Computed values

Formula, Space group, System, Theory, Result
RbLi₂ScSb₂, P-3m1, -, DFT-LDA, incompressibility 36 GPa
Ti₂NbAl₅, I4/mmm, -, DFT-LDA, ΔEf -0.40 eV/atom
MnCo₄Cd₂In, Pmmm, lattice parameters set to MnCo₄Al₂In values, SevenNet-l3i5 (machine-learned potential), lowest zone-center optical phonon frequency (negative if imaginary) 62.58 1/cm
BaSeBr, Immm, -, r²SCAN, lowest zone-center optical phonon frequency (negative if imaginary) 46.19 1/cm; ⟨ε∞⟩ 3.600; zero-frequency electronic refractive index (directional average) 1.897